| formula | space group | case | experiment | theory | result |
|---|---|---|---|---|---|
| TaNb4Bi | Pmmn | - | - | r²SCAN | density ρ 9.86 g/cm³; energy above the convex hull of competing phases 143 meV/atom; E_coh 5.90 eV/atom; density of states at the Fermi level 1.20 per eV per atom |
| CsRbTe3 | Cmc21 | - | - | r²SCAN+rVV10 | density ρ 4.67 g/cm³; energy above the convex hull of competing phases 12 meV/atom; E_coh 2.71 eV/atom |
| Bi3SbS6 | Pmc21 | - | - | r²SCAN+rVV10 | density ρ 6.24 g/cm³; energy above the convex hull of competing phases 5 meV/atom; E_coh 3.30 eV/atom |
| antiperovskite Mg3AsN | Pm-3m | - | - | r²SCAN | density ρ 3.62 g/cm³; energy above the convex hull of competing phases -35 meV/atom; E_coh 3.45 eV/atom |
| LiCo2Ni2 | I4/mmm | - | - | r²SCAN | density ρ 7.27 g/cm³; energy above the convex hull of competing phases 83 meV/atom; E_coh 4.00 eV/atom; density of states at the Fermi level 0.85 per eV per atom |
| Cd2SnGeN4 | Pc | - | - | r²SCAN+rVV10 | density ρ 6.89 g/cm³; energy above the convex hull of competing phases 41 meV/atom; E_coh 3.70 eV/atom |
| Hf9Ta7N24 | Pm | - | - | r²SCAN | density ρ 12.64 g/cm³; energy above the convex hull of competing phases 116 meV/atom; E_coh 7.16 eV/atom; density of states at the Fermi level 0.12 per eV per atom |
| Tl2Mo3O12 | R-3 | - | - | r²SCAN+U | density ρ 4.38 g/cm³; energy above the convex hull of competing phases 10 meV/atom |
| Ti2RuBi | P4/nmm | - | - | r²SCAN | density ρ 7.57 g/cm³; energy above the convex hull of competing phases 256 meV/atom; E_coh 4.77 eV/atom; density of states at the Fermi level 0.51 per eV per atom |
| Ca2BeN2 | I4/mmm | - | - | r²SCAN | density ρ 2.69 g/cm³; energy above the convex hull of competing phases -31 meV/atom; E_coh 4.65 eV/atom |
| LaMgSi | Pnma | - | - | r²SCAN | density ρ 4.33 g/cm³; energy above the convex hull of competing phases 34 meV/atom; E_coh 4.01 eV/atom; density of states at the Fermi level 0.48 per eV per atom |
| TlY2BiO7 | C2221 | - | - | r²SCAN | density ρ 7.54 g/cm³; energy above the convex hull of competing phases 43 meV/atom; E_coh 5.19 eV/atom |
| Y2Cu8InSn | P-4m2 | - | - | r²SCAN | density ρ 8.20 g/cm³; energy above the convex hull of competing phases 66 meV/atom; E_coh 4.01 eV/atom; density of states at the Fermi level 0.39 per eV per atom |
| CsHf12B16Bi7 | P3m1 | - | - | r²SCAN+rVV10 | density ρ 10.46 g/cm³; energy above the convex hull of competing phases 51 meV/atom; E_coh 6.32 eV/atom; density of states at the Fermi level 0.18 per eV per atom |
| LiBeB5As | Cmce | - | - | r²SCAN+rVV10 | density ρ 3.23 g/cm³; energy above the convex hull of competing phases 60 meV/atom; E_coh 5.23 eV/atom |
| Ba2(AsO4)Cl | Pbcm | - | - | r²SCAN | density ρ 4.53 g/cm³; energy above the convex hull of competing phases 7 meV/atom; E_coh 5.06 eV/atom |
| SrCa2(O2)3 | C2/c | - | - | r²SCAN | density ρ 3.62 g/cm³; energy above the convex hull of competing phases 16 meV/atom; E_coh 4.68 eV/atom |
| ordered NiGa0.5Al0.5 | Fm-3m | - | - | r²SCAN | density ρ 7.54 g/cm³; energy above the convex hull of competing phases 21 meV/atom; E_coh 4.44 eV/atom; density of states at the Fermi level 0.41 per eV per atom |
| La7O8Te2 | I4/mmm | - | - | r²SCAN+D4 | density ρ 5.74 g/cm³; energy above the convex hull of competing phases 106 meV/atom; density of states at the Fermi level 0.08 per eV per atom |
| Cu2HgSiSe2S2 | C2 | - | - | r²SCAN+rVV10 | density ρ 5.85 g/cm³; energy above the convex hull of competing phases 21 meV/atom; E_coh 3.59 eV/atom |
| copper bismuth oxide | Pbam | - | Bi2CuO4 (kusachiite, P4/ncc): density = 8.5 g/cm³ | r²SCAN+rVV10 | density ρ 8.03 g/cm³; energy above the convex hull of competing phases 126 meV/atom; E_coh 4.04 eV/atom |
| La7Mo8O24 | P1 | - | - | r²SCAN+U | density ρ 6.69 g/cm³; energy above the convex hull of competing phases 30 meV/atom |
| Ti2BN | P63/mmc | - | - | r²SCAN | density ρ 4.91 g/cm³; energy above the convex hull of competing phases 35 meV/atom; E_coh 6.52 eV/atom; density of states at the Fermi level 0.25 per eV per atom |
| ordered Hg0.25Zn0.75Te | I-42m | - | - | r²SCAN+rVV10 | density ρ 6.36 g/cm³; energy above the convex hull of competing phases 5 meV/atom; E_coh 2.41 eV/atom |
| KV15F48 | P-1 | - | - | r²SCAN+U | density ρ 3.48 g/cm³; energy above the convex hull of competing phases 27 meV/atom |
| La6Mg20In3 | R-3m | - | - | r²SCAN | density ρ 3.64 g/cm³; E_coh 2.45 eV/atom |
| HgSe6S2 | P1 | non-spin-polarized | - | r²SCAN+rVV10 | density ρ 5.20 g/cm³; E_coh 2.51 eV/atom |
| Cu2Ga2Te3Se | C2 | - | - | r²SCAN+rVV10 | density ρ 5.93 g/cm³; energy above the convex hull of competing phases 12 meV/atom; E_coh 3.44 eV/atom |
| LuMgAlO4 | Pnma | - | - | r²SCAN | density ρ 6.98 g/cm³; energy above the convex hull of competing phases 77 meV/atom; E_coh 6.36 eV/atom |
| HfNiSb | P63/mmc | non-spin-polarized | - | r²SCAN | density ρ 10.72 g/cm³; E_coh 5.11 eV/atom; density of states at the Fermi level 0.145 per eV per atom |
| V2SiO4 | Pmma | - | - | r²SCAN | density ρ 4.62 g/cm³; energy above the convex hull of competing phases 14 meV/atom; E_coh 6.21 eV/atom |
| K4Li2CaSiAs4 | I-42m | - | - | r²SCAN | density ρ 2.83 g/cm³; energy above the convex hull of competing phases 36 meV/atom; E_coh 2.80 eV/atom |